Computed values

r²SCAN run on Sc-Pt-Ag-In compound Sc4PtAg2In (space group R-3m), (0001) surface, top layer a half-occupied layer of Ag, then Sc finished: electron work function = 3.07 eV
HSE06 run on spinel magnesium indium sulfide, sulfur on the indium site finished: donor level (0/+) above E_v = 1.07 eV, donor level (0/+) below E_c = 1.68 eV, acceptor level (−/0) above E_v = 1.72 eV, acceptor level (−/0) below E_c = 1.03 eV, transition level (3−/−) above E_v = 2.29 eV, transition level (3−/−) below E_c = 0.46 eV
r²SCAN+U run on BaMn2O3 (space group Immm), (011) surface, ending in half a plane of Ba over O, from the bulk band edges finished: electron affinity χ = 0.48 eV
r²SCAN+rVV10 with HSE06 band edges run on Sr2Si2Se5 (space group P21/c), arsenic-on-selenium substitution, 4e (0.09, 0.08, 0.94), under optimal growth conditions for forming this defect finished: formation energy ΔE_f with the Fermi level at the center of the bandgap = 0.56 eV
r²SCAN run on NbRuB (space group Pmma), neutral B vacancy, site 2e at 0.25 0 0.55, B-rich finished: ΔE_f = 1.10 eV
r²SCAN+rVV10 with HSE06 band edges run on calcium tin arsenide (Ca5Sn2As6) (space group Pbam), arsenic on the tin site finished: spectral width of the emission at room temperature (h⁺ capture, initial q = -1) = 0.25 eV
HSE06 run on rubidium zinc hydride (Rb2ZnH4) (space group Pnma), (001) surface, top layer Rb, then 2 H, from the bulk band edges finished: E_vac − E_VBM = 4.81 eV
HSE06 run on yttrium dititanate (space group C2/m), (111) surface, top layer O, then O and Y, from the bulk band edges finished: E_vac − E_VBM = 7.29 eV
r²SCAN run on Fe-Pd-Au compound Fe2Pd3Au (space group P4/mmm), (001) surface, top layer Au, then Pd finished: electron work function = 5.22 eV
r²SCAN run on Ba2NF (space group R-3m), (10-14) surface, top layer Ba, then NF finished: specific surface energy = 0.33 J/m^2
r²SCAN run on YPtZn (space group Pnma), (100) surface, ending in Y over Zn finished: specific surface energy = 1.40 J/m^2
HSE06 run on HfTiO4 (space group I41/a), (112) surface, ending in O over 2 O, from the bulk band edges finished: E_vac − E_VBM = 7.89 eV
r²SCAN with HSE06 band edges run on SnS2 (space group Fd-3m), N on S's site finished: number of unpaired electrons in the +3 charge state = 0.00, number of unpaired electrons in the +2 charge state = 1, number of unpaired electrons in the +1 charge state = 0.00, number of unpaired electrons in the 0 charge state = 1, number of unpaired electrons in the -1 charge state = 0.00
r²SCAN with HSE06 band edges run on calcium-ferrite-type CaCo2O4, nitrogen-on-oxygen substitution, 4c lattice site at (0.08, 0.25, 0.57) in reduced coordinates (remark: further charges may be stable) finished: number of unpaired electrons in the 0 charge state = 1, number of unpaired electrons in the -1 charge state = 0.00
HSE06 run on BiIn3S4 (space group Cc), S vacancy, site 4a at 0.37 0.22 0.07 (remark: further charges may be stable) finished: transition level (0/2+) above E_v = 0.97 eV, transition level (0/2+) below E_c = 0.23 eV
r²SCAN run on YMgAg (space group P-62m), dilute P solute (remark: it replaces Ag; with a chemical potential of -0.63 eV for the replaced atom) finished: ΔH_sol (elemental solute reference) = -3.03 eV
r²SCAN run on bismuth copper selenide (BiCu3Se4) (space group I-42m), (001) surface, top layer a half-occupied layer of Cu, then 2 Se finished: electron work function = 5.47 eV
r²SCAN run on HfCrC (space group P-62m), (10-10) surface, ending in Hf over C finished: electron work function = 3.96 eV
HSE06 run on 3R-MoSe2 (space group R3m), Ta on Mo's site finished: acceptor level (−/0) above E_v = 0.08 eV, acceptor level (−/0) below E_c = 1.33 eV
r²SCAN with HSE06 band edges run on SrGeTeO6 (space group P312), fluorine-on-oxygen substitution, at the allowed chemical potentials that minimize its formation energy finished: E_f(q = +1, E_F = E_VBM) = -1.97 eV, E_f(q = 0, E_F = E_VBM) = 1.91 eV, E_f(q = -1, E_F = E_VBM) = 5.80 eV
r²SCAN run on CoxRh1−xAl (x = 0.5) (space group Pm-3m), substitutionally disordered alloy finished: average sphere-integrated spin moment magnitude per Co atom = 0.78 μB, average sphere-integrated spin moment magnitude per Rh atom = 0.06 μB
r²SCAN+rVV10 with HSE06 band edges run on hafnium trisulfide (space group Cmcm), arsenic-on-sulfur substitution, 8g site at (0.2, 0.91, 0.25), under growth conditions most favorable to the defect finished: E_f(q = +3, E_F = E_VBM) = 0.65 eV, E_f(q = +2, E_F = E_VBM) = 0.71 eV, E_f(q = +1, E_F = E_VBM) = 1.05 eV, E_f(q = 0, E_F = E_VBM) = 1.85 eV, E_f(q = -1, E_F = E_VBM) = 3.05 eV
r²SCAN run on copper cadmium indium sulfide (CuCd2InS4) (space group I-42m), (101) surface, top layer a half-occupied layer of Cu, then S finished: shift of the outer Cu atoms toward the vacuum, relative to the slab midplane = -1.02 Å
r²SCAN with HSE06 band edges run on half-Heusler DyPdBi, tin-on-bismuth substitution (remark: Its formation energy is below zero at every Fermi level, so either the crystal takes up this defect in bulk, or a competing phase that would limit it isn't listed; 4f levels left out) finished: acceptor level (−/0) above E_v = 0.01 eV, acceptor level (−/0) below E_c = 0.23 eV
r²SCAN with HSE06 band edges run on indium gallium nitride (InGaN2) (space group Pmc21), nitrogen on the gallium site finished: number of unpaired electrons in the +1 charge state = 1, number of unpaired electrons in the 0 charge state = 0.00
r²SCAN+rVV10 run on scandium(III) selenide (space group P-3m1) finished: exfoliation energy normalised by in-plane area = 15.8 meV/Å², exfoliation energy E_exf = 41 meV per atom, exfoliation energy E_exf referenced to a more stable stacking sequence = 17.7 meV/Å², ionization potential (IP) of the isolated layer = 6.68 eV
r²SCAN+rVV10 with HSE06 band edges run on indium aluminum telluride (InAlTe3) (space group Cc), vacancy on the aluminum sublattice, at the allowed chemical potentials that minimize its formation energy finished: E_f(q = +1, E_F = E_VBM) = 1.16 eV, E_f(q = 0, E_F = E_VBM) = 1.36 eV, E_f(q = -1, E_F = E_VBM) = 1.85 eV, E_f(q = -2, E_F = E_VBM) = 2.90 eV, E_f(q = -3, E_F = E_VBM) = 4.21 eV
HSE06 run on ZB gallium arsenide, magnesium-on-gallium substitution complexed with an indium-on-gallium substitution finished: spin magnetic moment in the -1 charge state = 0 μB
r²SCAN run on MgGa2SiN4 (space group I-42m), (102) surface, top layer MgGa2SiN4, then MgGa2SiN4 finished: specific surface energy = 2.18 J/m^2
r²SCAN run on 4H-silicon carbide, nitrogen-on-carbon substitution complexed with a nitrogen-on-carbon substitution finished: pairing energy for N_C⁺ + N_C⁺ → (N_C-N_C)²⁺ (energy released on pairing) = -0.48 eV
r²SCAN run on cobalt aluminum silicide (CoAlSi) (space group P21/m), (001) surface, top layer Al, then CoSi finished: specific surface energy = 1.59 J/m^2
r²SCAN with HSE06 band edges run on M-fergusonite lutetium niobate, oxygen interstitial, at the allowed chemical potentials that minimize its formation energy finished: formation energy ΔE_f with the Fermi level at the center of the bandgap = 2.73 eV